According to transition-state theory with Eckart tunneling on r2SCAN-D4//ωB97X-D3(BJ), the gas-phase abstraction TaH3Cp2 + NH2 → TaH2Cp2 + NH3 (remark: not checked against measurements; overstated, as the saddle lies below the reactants; strong spin-orbit coupling is left out) has a log10 of the rate constant in cm³ molecule⁻¹ s⁻¹ (100 °C, high-pressure limit) of -10.6, a log10 of the rate constant in cm³ molecule⁻¹ s⁻¹ (200 °C, high-pressure limit) of -11.0, a log10 of the rate constant in cm³ molecule⁻¹ s⁻¹ (300 °C, high-pressure limit) of -11.3 and a log10 of the rate constant in cm³ molecule⁻¹ s⁻¹ (400 °C, high-pressure limit) of -11.4.